DFT results

BiScO3 in Pcca; r2SCAN; CBM effective mass: 0.46 m0
ordered Ge0.4375Si0.5625 in P1; r2SCAN; CBM effective mass: 0.28 m0
Sr2CrO4 in P21/c; r2SCAN+U; CBM effective mass: 3.90 m0
CsNaPtF6 in P312; r2SCAN; CBM effective mass: 16.00 m0
C10H14N2NiO6 in P21; r2SCAN+rVV10; CBM effective mass: 7.60 m0
C20H12Cl2N2 in P-1; r2SCAN+rVV10; CBM effective mass: 19.00 m0
NdTeCl in P4/nmm; r2SCAN+rVV10; CBM effective mass: 0.38 m0
V5W3O20 in P1; r2SCAN+U; CBM effective mass: 23.00 m0
CoTa2S6 in C2/m; r2SCAN+rVV10; CBM effective mass: 1.50 m0
K3Tl3SnO8 in R-3m; r2SCAN; CBM effective mass: 0.36 m0
BaSbS2F in P-1; r2SCAN+rVV10; CBM effective mass: 0.58 m0
C8H11NO7 in P-1; r2SCAN+rVV10; CBM effective mass: 3.70 m0
ScAlCl6 in C2; r2SCAN+rVV10; CBM effective mass: 6.10 m0
FrAgPS3 in C2/m; r2SCAN+rVV10; CBM effective mass: 0.51 m0
C12H10Cl2N2S2 in P21/c; r2SCAN+rVV10; CBM effective mass: 3.20 m0
CsNiPdF6 in C2; r2SCAN+U; CBM effective mass: 28.00 m0